- Y2GaAlGe (yttrium gallium aluminum germanide) (Pmmn, orthorhombic): r²SCAN interband ε2 (0.5 eV) 44, interband ε2 (0.75 eV) 42, interband ε2 (1 eV) 25, interband ε2 (1.25 eV) 25, interband ε2 (1.5 eV) 22, interband ε2 (2 eV) 15
- intermetallic NiCu5In2 (P4/mmm, tetragonal): r²SCAN interband ε2 (0.5 eV) 44, interband ε2 (0.75 eV) 12, interband ε2 (1 eV) 6.6, interband ε2 (1.25 eV) 8.5, interband ε2 (1.5 eV) 13, interband ε2 (2 eV) 9.4
- Cu2ZnSi (copper zinc silicide) (R3m, rhombohedral): r²SCAN interband ε2 (0.5 eV) 110, interband ε2 (0.75 eV) 68, interband ε2 (1 eV) 57, interband ε2 (1.25 eV) 48, interband ε2 (1.5 eV) 30, interband ε2 (2 eV) 21
- intermetallic TiMoCrMn (F-43m, cubic): r²SCAN interband ε2 (0.5 eV) 82, interband ε2 (0.75 eV) 32, interband ε2 (1 eV) 28, interband ε2 (1.25 eV) 27, interband ε2 (1.5 eV) 28, interband ε2 (2 eV) 37
- intermetallic Tb3Cu4Sn4 (Immm, orthorhombic): r²SCAN interband ε2 (0.5 eV) 32, interband ε2 (0.75 eV) 23, interband ε2 (1 eV) 18, interband ε2 (1.25 eV) 18, interband ε2 (1.5 eV) 24, interband ε2 (2 eV) 16
- intermetallic In5Bi (Cmmm, orthorhombic): r²SCAN interband ε2 (0.5 eV) 213, interband ε2 (0.75 eV) 107, interband ε2 (1 eV) 66, interband ε2 (1.25 eV) 44, interband ε2 (1.5 eV) 34, interband ε2 (2 eV) 23
- intermetallic Zr2Pt2Ga (C2/c, monoclinic): r²SCAN interband ε2 (3 eV) 13, interband ε2 (5 eV) 9.7
- intermetallic YHf2Ir2 (I4/mmm, tetragonal): r²SCAN interband ε2 (3 eV) 12, interband ε2 (5 eV) 11
- YAu2Ge (Cmcm): r²SCAN interband ε2 (3 eV) 14, interband ε2 (5 eV) 7.3
- intermetallic TaPd2Pt5 (I4/mmm, tetragonal): r²SCAN interband ε2 (0.5 eV) 94, interband ε2 (0.75 eV) 76, interband ε2 (1 eV) 67, interband ε2 (1.25 eV) 53, interband ε2 (1.5 eV) 53, interband ε2 (2 eV) 26
- intermetallic Sr2CaAu4Sn3 (P-4m2, tetragonal): r²SCAN interband ε2 (0.5 eV) 48, interband ε2 (0.75 eV) 32, interband ε2 (1 eV) 22, interband ε2 (1.25 eV) 19, interband ε2 (1.5 eV) 14, interband ε2 (2 eV) 19
- AuBiSb (gold bismuth antimonide) (C2, monoclinic): r²SCAN+rVV10 interband ε2 (0.5 eV) 49, interband ε2 (0.75 eV) 40, interband ε2 (1 eV) 28, interband ε2 (1.25 eV) 29, interband ε2 (1.5 eV) 28, interband ε2 (2 eV) 27
- intermetallic BaMgAg2Zn (Imm2, orthorhombic): r²SCAN interband ε2 (3 eV) 5.9, interband ε2 (5 eV) 4.0
- Sc2HfZr3N6 (C2/m): r²SCAN interband ε2 (3 eV) 1.5, interband ε2 (5 eV) 5.0
- intermetallic Ti4GaAl (P4/mmm, tetragonal): r²SCAN interband ε2 (3 eV) 14, interband ε2 (5 eV) 7.0
- intermetallic Sr2Au3 (R-3m, rhombohedral): r²SCAN interband ε2 (0.5 eV) 40, interband ε2 (0.75 eV) 31, interband ε2 (1 eV) 28, interband ε2 (1.25 eV) 18, interband ε2 (1.5 eV) 17, interband ε2 (2 eV) 6.1
- intermetallic ScNiRh (Imma, orthorhombic): r²SCAN interband ε2 (0.5 eV) 80, interband ε2 (0.75 eV) 64, interband ε2 (1 eV) 47, interband ε2 (1.25 eV) 41, interband ε2 (1.5 eV) 36, interband ε2 (2 eV) 29
- La2Al2I (lanthanum aluminum iodide) (P6_3/mmc, hexagonal): r²SCAN+rVV10 interband ε2 (3 eV) 8.2, interband ε2 (5 eV) 7.6
- intermetallic ZrRhIn2 (Cmcm, orthorhombic): r²SCAN interband ε2 (3 eV) 13, interband ε2 (5 eV) 8.1
- CaYTe2 (R-3m): r²SCAN+rVV10 interband ε2 (3 eV) 3.0, interband ε2 (5 eV) 8.8
- intermetallic Y2Mg2Ru (I4/mmm, tetragonal): r²SCAN interband ε2 (0.5 eV) 24, interband ε2 (0.75 eV) 22, interband ε2 (1 eV) 32, interband ε2 (1.25 eV) 34, interband ε2 (1.5 eV) 28, interband ε2 (2 eV) 19
- ZrNi4Si2 (zirconium nickel silicide) (P4_2/mnm, tetragonal): r²SCAN interband ε2 (0.5 eV) 119, interband ε2 (0.75 eV) 52, interband ε2 (1 eV) 29, interband ε2 (1.25 eV) 32, interband ε2 (1.5 eV) 31, interband ε2 (2 eV) 15
- Ni2Al2Si (nickel aluminum silicide) (P-3m1, trigonal): r²SCAN interband ε2 (3 eV) 15, interband ε2 (5 eV) 11
- Ba6Ag16N (barium silver nitride) (Im-3m, cubic): r²SCAN interband ε2 (0.5 eV) 100, interband ε2 (0.75 eV) 67, interband ε2 (1 eV) 35, interband ε2 (1.25 eV) 21, interband ε2 (1.5 eV) 14, interband ε2 (2 eV) 9.8
- Sr3Cd8Ge4 (I4/mmm): r²SCAN interband ε2 (3 eV) 16, interband ε2 (5 eV) 5.1
- intermetallic Mg3NbPd4 (P4/mmm, tetragonal): r²SCAN interband ε2 (3 eV) 10, interband ε2 (5 eV) 6.8
- YbPdAuSi2 (I-4m2): r²SCAN interband ε2 (0.5 eV) 82, interband ε2 (0.75 eV) 54, interband ε2 (1 eV) 27, interband ε2 (1.25 eV) 21, interband ε2 (1.5 eV) 16, interband ε2 (2 eV) 9.9
- intermetallic Ca3CuZn (C2/m, monoclinic): r²SCAN interband ε2 (0.5 eV) 70, interband ε2 (0.75 eV) 46, interband ε2 (1 eV) 31, interband ε2 (1.25 eV) 20, interband ε2 (1.5 eV) 12, interband ε2 (2 eV) 5.4
- intermetallic Ba2SrCa (Pmmm, orthorhombic): r²SCAN interband ε2 (3 eV) 2.9, interband ε2 (5 eV) 1.9
- AgCo2Te4 (silver cobalt telluride) (Fd-3m, cubic): r²SCAN interband ε2 (3 eV) 9.5, interband ε2 (5 eV) 6.7
- Hf3Pd4Ge2Si2 (Immm, orthorhombic): r²SCAN interband ε2 (0.5 eV) 56, interband ε2 (0.75 eV) 36, interband ε2 (1 eV) 30, interband ε2 (1.25 eV) 24, interband ε2 (1.5 eV) 25, interband ε2 (2 eV) 20
- MgV4AlC2 (P-6m2): r²SCAN interband ε2 (3 eV) 14, interband ε2 (5 eV) 13